Calculations on the (11-20) surface of rhombohedral ordered CdS0.6Se0.4 (R3m, No. 160) (6.4 Å film) with revPBE+D3 yield an ionization potential of 5.7 eV.
Calculations on neutral antisite Li on the Pt sublattice in cubic Li2PtSb (F-43m, No. 216) (32-atom cell, from the pure elements) with optB88-vdW (remark: doubtful: it includes the strain energy of another functional's geometry) yield a formation enthalpy of 0.3 eV.
With r²SCAN, we obtain for Ga4AlP4As (Cm) an average bond length from Ga to its 4 closest atoms of 2.379 Å.
With PBEsol, we obtain for Co at the Rh position (next to 6 Al and 3 Th) in trigonal ThRhAl (P31m, No. 157) (1 in 9) a density of states within about 0.4 eV of the Fermi energy of 0.658 states/eV per atom.
Calculations on ZnSiSb2 (R3m) with vdW-DF-cx yield a density of states within about 0.4 eV of the Fermi energy of 0.238 states/eV per atom.
Calculations on the (010) surface of orthorhombic WMoC (P2_12_12, No. 18) (7.8 Å film) with vdW-DF-cx yield a work function of 3.5 eV.
With PET-OMat-S (machine-learned potential), we obtain for a neutral Sb vacancy defect (next to 3 Al and 1 Ga) in trigonal GaAl2Sb3 (P3m1, No. 156) (24-atom cell, from the pure elements) a formation enthalpy of 3.0 eV.
Calculations on V substituting for Cr in LaCrSb3 (Pbcm) (12.5% V) with r²SCAN yield a density of states within about 0.4 eV of the Fermi energy of 0.458 states/eV per atom, a spin polarization near the Fermi level of 16.65 %, a M_tot per cell of 20.5 Bohr magnetons and a highest spin magnetic moment among all atomic sites of 3.100 Bohr magnetons.